Computed values

| compound | symmetry | system | expt. | functional | result |
|---|---|---|---|---|---|
| anti-PbCl2-type rubidium sulphide | - | - | - | PBEsol | calculated minimum vertical band gap 2.042 eV |
| 6H-carborundum | - | +2% biaxial strain in the (0001) plane | unstrained SiC (6H, P63mc): hole mass 1 m_e (single overall value) | GLLB-SC | harmonic mean of the directional hole effective masses 0.589 m0 |
| tetragonal BaTiO3 | P4mm | +1.2% biaxial strain in the (110) plane | - | PBE | out-of-plane strain normal to (110) -0.565 % |
| BCT-zinc(II) oxide | - | - | ZnO (hexagonal): band gap 3.2 eV (300 K, direct) | HSE06@PBE | calculated band-gap energy 2.50 eV |
| intermetallic TiTa | Cmmm | - | - | r2SCAN+D3(BJ) | atomic volume 17.2 A^3/atom |
| hafnium tungsten titanium oxide HfWTi2O8 | Pmmm | - | - | PBEsol | atomic volume 11.1 A^3/atom |
| lead germanide PbGe5 | C2/m | - | - | PBE | atomic volume 26.7 A^3/atom |
| Al5InN6 | P31m | +3% biaxial strain in the (0001) plane | - | PBE | atomic volume 11.9 A^3/atom |